At the HSE06 hybrid DFT level, a neutral Se monovacancy (VSe) (site 3 of 3) in a sheet of HfSnSSe3 (24-atom cell) shows a calculated maximum gap around the Fermi energy of 1.198 eV and a calculated energy gap between occupied and unoccupied states of 1.198 eV.
At the r2SCAN meta-GGA level, V substituting for Sn in Ca2SnO4 (space group Imma) (1 in 4) shows a calculated maximum gap around the Fermi energy of 1.512 eV and a calculated energy gap between occupied and unoccupied states of 1.512 eV. Experiment gives undoped Ca2SnO4 (Pbam) a band gap of 5.05 eV.
According to HSE06 hybrid DFT, monoclinic KNN (space group Pm, monoclinic) has a calculated maximum gap around the Fermi energy of 3.366 eV and a calculated energy gap between occupied and unoccupied states of 3.366 eV.
At the r²SCAN+rVV10 level, Cd substituting for In in TlSe-type KInS2 (space group I4/mcm) (1 in 8) shows a calculated maximum gap around the Fermi energy of 2.677 eV and a calculated energy gap between occupied and unoccupied states of 0.000 eV.
According to HSE06 hybrid DFT, neutral interstitial Ar (Ar_i) in monoclinic CdI3 (space group C2, monoclinic) (32-atom cell) has a calculated maximum gap around the Fermi energy of 2.722 eV and a calculated energy gap between occupied and unoccupied states of 2.722 eV.
According to WC, Sn substituting for Al (SnAl) (next to 2 As and 2 P) in orthorhombic Ga2Al2PAs3 (space group Amm2, orthorhombic) (1 in 8) has a calculated maximum gap around the Fermi energy of 0.907 eV and a calculated energy gap between occupied and unoccupied states of 0.000 eV.
According to HSE06 hybrid DFT, a neutral Ca-on-Rb antisite in Rb2CaNiF6 (space group Fm-3m) (30-atom cell) has a calculated maximum gap around the Fermi energy of 2.913 eV, a calculated energy gap between occupied and unoccupied states of 0.000 eV, a net spin magnetisation per cell of 5 μB and a largest on-site spin moment of 1.805 μB.
According to HISS, Ba substituting for Sr (BaSr) in tetragonal SrNbNO2 (space group P4mm, tetragonal) (1 in 8) has a calculated maximum gap around the Fermi energy of 3.823 eV and a calculated energy gap between occupied and unoccupied states of 3.823 eV. Experimentally, undoped SrNbNO2 (phase not stated) has a band gap of 1.8 eV.
At the optB88-vdW level, a neutral As-on-P antisite (AsP) in hexagonal Ba3Sr3As4P2 (space group P-62m, hexagonal) (36-atom cell) shows a calculated maximum gap around the Fermi energy of 0.314 eV and a calculated energy gap between occupied and unoccupied states of 0.314 eV.
At the HSE12s level, I substituting for Po in FrYPo2 (space group P63/mmc) (25% I) (remark: doubtful: the moment doesn't fit the electron count, so bands are partly filled on this k-mesh) shows a calculated maximum gap around the Fermi energy of 1.149 eV, a calculated energy gap between occupied and unoccupied states of 0.000 eV, a net spin magnetisation per cell of 0.556 μB and a largest on-site spin moment of 0.256 μB.
According to AM05+SOC, Br substituting for Cl (BrCl) in cubic Fr2NaTlCl6 (space group Fm-3m, cubic) (16.7% Br) (remark: doubtful) has a calculated maximum gap around the Fermi energy of 2.653 eV.
At the SCAN level, Mg substituting for Na (MgNa) in monoclinic NaO4I (space group C2/c, monoclinic) (1 in 4) shows a calculated maximum gap around the Fermi energy of 2.083 eV and a calculated energy gap between occupied and unoccupied states of 0.000 eV.